With HSE06, we obtain for monoclinic LiLa2NbO6 (P2_1/c) (ε_biax = +2.4% in the (001) plane) a calculated bandgap energy of 5.1 eV.
Calculations on Cs2BaPb2Te4 (C2/m) (+1.2% shear strain between [001] and [010]) with GW (G₀W₀@HSE06) yield a calculated smallest direct gap of 1.705 eV.